1. amorphous InGaZnO4 of low density (5.53 g/cm³), Ga atom (bonded to 4 O; 2.37 Å from the defect) at interstitial H (charge -1; as a hydroxyl; nearest metals Ga at 2.4 Å, Ga at 2.5 Å, Zn at 2.5 Å, Zn at 2.7 Å and In at 2.9 Å): HSE06 on r²SCAN geometries (remark: such values missed their lab check; a learned potential made the glass; metals trap two of the electrons, and in HSE06 such forms are almost never as stable as charge +1; includes a lasting rearrangement of the glass) ⁷¹Ga quadrupole coupling C_Q (eQV_zz/h) -17.4 MHz